We ran PBE on MoW2O9 in Cmmm (remark: doubtful) and found that its harmonic mean of the directional hole effective masses is 1.755 m0. We ran PBEsol on rock-salt CsF in Fm-3m (at 2 GPa) and found that its harmonic mean of the directional hole effective masses is 1.613 m0. When MgSiO3 (magnesium metasilicate) in C2/m (+4.5% biaxial strain in the (001) plane, other dimensions held) is calculated with PBEsol, the harmonic mean of the directional hole effective masses is 2.992 m0, the energy difference ΔE with respect to the unstrained lattice is 35.81 meV per atom and the average in-plane stress (tensile positive) is 11.60 GPa. We ran r2SCAN on AlPb2TaO6 in Fm-3m and found that its harmonic mean of the directional hole effective masses is 0.464 m0. We ran PBEsol on ordered Ge0.5Si0.5O2 in P21/c (+1.5% uniaxial strain along [001]) and found that its harmonic mean of the directional hole effective masses is 1.297 m0, its energy difference ΔE with respect to the unstrained lattice is 1.797 meV per atom and its applied uniaxial stress (σ > 0 for tension) is 4.768 GPa. We ran PBE on PbMgSeTe in R3m and found that its harmonic mean of the directional hole effective masses is 0.271 m0, its G_H is 23.34 GPa, its E_VRH is 59.80 GPa, its C11 is 75.06 GPa and its C12 is 30.09 GPa. When ordered GaTe0.5Se0.5 in P3m1 is calculated with r2SCAN+rVV10, the harmonic mean of the directional hole effective masses is 0.177 m0. We ran revPBE on YLa3O6 in P3m1 (-1% uniaxial strain along [1-100]) (remark: doubtful) and found that its harmonic mean of the directional hole effective masses is 2.314 m0. We ran r2SCAN+rVV10 on Sn3BaO4 in Cm (at 2 GPa) and found that its harmonic mean of the directional hole effective masses is 1.328 m0. We ran rev-vdW-DF2 on ordered SnS0.25Se0.75 in Pm (-1% uniaxial strain along [001]) (remark: doubtful) and found that its harmonic mean of the directional hole effective masses is 0.344 m0. We ran PBE on w-boron nitride and found that its harmonic mean of the directional hole effective masses is 0.691 m0. When ZnKCsSe2 in P-4m2 is calculated with PBEsol, the harmonic mean of the directional hole effective masses is 1.042 m0, the G_H is 6.26 GPa, the E_VRH is 17.47 GPa, the C11 is 30.71 GPa and the C12 is 28.96 GPa.